Simulation summary

In2TiSe3 in P21/m | rev-vdW-DF2 | mean atomic volume 24.9 Å^3/atom
orthorhombic Ni5In3 in Cmmm, no. 65 | DFT-PBEsol | mean atomic volume 13.7 Å^3/atom